Computed values

formula & space group & system & method & calculated electronic band gap [eV] \\
\hline
AsCa$_{4}$KO$_{3}$ & P$\bar{6}$m2, No. 187 & -1% (10$\bar{1}$0) biaxial strain & DFT (PBE) & 1.29 \\